Computed values

compound & case & method & remark & result \\
\hline
β-Ga$_{2}$O$_{3}$ & complex formed by O-site S and Ga-site Zn (S$_\text{O}$–Zn$_\text{Ga}$), charge state +1, O site with 3 Ga neighbours at 1.84–1.94 Å and Ga site with 6 O neighbours at 1.94–2.07 Å & r2SCAN & such values missed their lab check, which had only other elements & Ga 2p binding energy shift relative to defect-free bulk in the initial-state approximation (single atom 5.6 Å from the defect centre) 0.84 eV \\
GaN & Ga-site Sr (Sr$_\text{Ga}$), charge state -1 & r2SCAN & such values missed their lab check, which had only other elements & initial-state Ga 2p BE shift vs. the perfect crystal (avg. of 3 atoms, 3.2 Å from defect center) -0.48 eV; initial-state Ga 2p BE shift vs. the perfect crystal (avg. of 7 atoms, 3.3 Å from defect center) -0.46 eV \\